DFT results

TASK predicts that C on O's site near the interface of amorphous SiO2 on amorphous InGaZnO4 (model 2) (distance from interface 2 into the amorphous InGaZnO4: 3.4 Å) (remark: one site in one model; shallow levels aren't counted; includes a wider rearrangement of the stack; its depth differs with its charge) has a stable charge with the Fermi level at the VBM of amorphous InGaZnO4 of 6 e and a stable charge with the Fermi level at the CBM of amorphous InGaZnO4 of -2 e.